Calculated properties

Q: What does transition-state theory on HSE06-D3(BJ)//r2SCAN+rVV10 give for the reaction O-[C3H9Si]* + HfCl4 → O-HfCl3* + [C3H9Si]Cl at a full inhibitor layer of (dimethylamino)trimethylsilane (bound by SiMe3(NMe2) + H* → SiC3H9* + C2H7N; 2.5 per nm²), less one molecule per cell, on α-cristobalite SiO2(101) with 4.9 single silanols per nm² (1.63 nm² cell, gas at 10 Pa) (remark: not checked against measurements; with estimated vibrations)?
A: The log10 of the net turnover frequency in s⁻¹ at 150 °C, neglecting competing reactions is -14.0, the log10 of the net turnover frequency in s⁻¹ at 250 °C, neglecting competing reactions is -10.9 and the log10 of the net turnover frequency in s⁻¹ at 350 °C, neglecting competing reactions is -9.3.

Q: What does transition-state theory on HSE06-D3(BJ)//r2SCAN+rVV10 give for the reaction O-H* + HfCpCl3 → O-Hf(C5H5)Cl2* + HCl (HfCpCl3 = trichloro(cyclopentadienyl)hafnium) at a full inhibitor layer of butanethiol (bound by BuSH + OH* → C4H9S* + H2O; 3.3 per nm²), less one molecule per cell, on OH-terminated amorphous HfO₂ (6.7 OH nm⁻²) (1.19 nm² supercell, gas pressure 10 Pa) (remark: not checked against measurements; one patch of a glass that a learned potential made; with estimated vibrations)?
A: The Arrhenius activation energy at 250 °C, relative to the adsorbed state is 0.99 eV, the log10 of the rate constant from the adsorbed state in s⁻¹ at 250 °C is 3.6, the log10(k_rev/s⁻¹) at 250 °C is 9.7, the activation energy from the local Arrhenius slope for gaseous product desorption at 250 °C is 0.31 eV, the log10 of the desorption rate constant of the gaseous product in s⁻¹ at 250 °C is 12.1 and the log10 of the probability of reaction per gas-surface collision at 250 °C is 0.0.

Task: estimate the optB88-vdW//r2SCAN+rVV10 result for the reaction Hf(NMe2)4 → C8H23HfN4* + H* (by C-H scission; Hf(NMe2)4 = tetrakis(dimethylamido)hafnium) at a full inhibitor layer of (tert-butyl)(dimethylamino)dimethylsilane (bound by SiMe2(tBu)(NMe2) → SiC8H20N* + ½ H2; 2.0 per nm²) on W (110), bare (1.48 nm² supercell) (remark: not checked against measurements; the inhibitors move aside, over an unknown barrier).
Answer: TS energy relative to separated reactants 1.70 eV, transition-state energy relative to the adsorbed state 2.65 eV and transition-state destabilization by the inhibitor (positive if raised), inhibited minus uninhibited surface at their respective best sites 4.62 eV

Q: What does transition-state theory on rev-vdW-DF2//r2SCAN+rVV10 give for tetrakis(dimethylamido)hafnium adsorbed on a full inhibitor layer of butanethiol (bound by BuSH → C4H9S* + ½ H2; 5.9 per nm²), less one molecule per cell, on bare Cu(100) (1.01 nm² cell, gas at 10 Pa) (remark: not checked against measurements; the reference layer relaxed to a lower form; with estimated vibrations)?
A: The lg θ_eq for molecular adsorption at 250 °C, with no reactions considered is -10.2.

Task: estimate the r2SCAN+rVV10 result for the reaction [C7H7N]H* + Ru(EtCp)2 → [C7H7N]Ru(EtCp)* + EtCpH (Ru(EtCp)2 = bis(ethylcyclopentadienyl)ruthenium) at a full inhibitor layer of p-toluidine (bound by toluidine → C7H8N* + ½ H2; 1.9 per nm²) on Ru (0001), bare (1.57 nm² supercell).
Answer: H–C distance of the forming or breaking bond in the activated complex 1.20 Å, Ru–N distance of the forming or breaking bond in the activated complex 2.02 Å, N–H distance of the forming or breaking bond in the activated complex 1.58 Å, TS Ru–C distance (reacting, shortest of 5) 2.15 Å and longest of the 5 reacting Ru–C distances at the transition state 3.25 Å

Task: estimate the transition-state theory on r2SCAN+rVV10 result for Mo(CO)6 adsorbed on a full inhibitor layer of trimethoxy(propyl)silane (bound by Si(nPr)(OMe)3 → SiC5H13O2* + CH3O*; 1.7 per nm²) on bare TiN(100) slab (1.78 nm² supercell) (remark: not checked against measurements; with estimated vibrations).
Answer: Arrhenius activation energy of molecular desorption at 250 °C 0.65 eV, log₁₀ of the Arrhenius prefactor for desorption of the intact molecule, in s⁻¹, at 250 °C 18.9, log10 k_des (k_des in s⁻¹) for desorption of the intact molecule at 150 °C 11.1 and log10 k_des (k_des in s⁻¹) for desorption of the intact molecule at 250 °C 12.6